DFT results

rev-vdW-DF2 predicts that Sn3VSe8 (P-3m1) has a volume per atom of 25 A^3/atom. r2SCAN predicts that Mg4TeSeS10 (P-1) (under 3 GPa) has a volume per atom of 20 A^3/atom. r2SCAN predicts that Mo2O3 (R-3c) has a volume per atom of 11 A^3/atom. rev-vdW-DF2 gives ordered Sn0.5Ge0.5O (Pc) ((010) biaxial strain, ε = -0.5%) a volume per atom of 18 A^3/atom. PET-MAD-S 1.6 (machine-learned potential) predicts that Zr7C3N4 (R-3m) (-1.5% strain applied along the [11-20] axis) has a volume per atom of 12 A^3/atom. PET-OMat-S (machine-learned potential) gives AlCo3Mo2 (P6_3/mmc) a volume per atom of 12 A^3/atom. PBEsol gives Cu2B2S3Se (Pc) (+3% uniaxial strain along [100]) a volume per atom of 15 A^3/atom. HSE06+D3 predicts that ZrTeFI (R3m) (R3m-type order, 40% pairs of dissimilar atoms) has a volume per atom of 25 A^3/atom.